First-principles data

- bare AlN (10-10) substrate, P atom (bonded to 3 H, and to Al of the surface) of intact adsorbed PH3, surface concentration Γ = 1.08 nm⁻²: r2SCAN+rVV10 distance from P to its nearest bonded H neighbour 1.40 Å, longest P-H bond distance 1.42 Å, P–Al(surf) bond length 2.51 Å, height above the topmost non-hydrogen atom of the adsorbate-free surface 2.1 Å
- bare β-Si3N4(0001), P atom (bonded to 3 H, and to Si of the surface) of intact adsorbed PH3, coverage 0.67 per nm²: r2SCAN+rVV10 (remark: the surface is metastable, as it has a lower form; at best metastable, as a reacted form is lower) distance from P to its nearest bonded H neighbour 1.39 Å, longest P-H bond distance 1.41 Å, P–Si(surf) bond length 2.33 Å, height above the topmost non-hydrogen atom of the adsorbate-free surface 1.5 Å
- bare (001) surface of C54-TiSi2, P atom (bonded to 3 H, and to Ti of the surface) of intact adsorbed PH3, surface concentration Γ = 0.64 nm⁻²: r2SCAN+rVV10 (remark: the thin slab distorts; the surface is metastable, as it has a lower form; at best metastable, as a reacted form is lower) distance from P to its nearest bonded H neighbour 1.41 Å, longest P-H bond distance 1.42 Å, P–Ti(surf) bond length 2.58 Å, height above the topmost non-hydrogen atom of the adsorbate-free surface 2.5 Å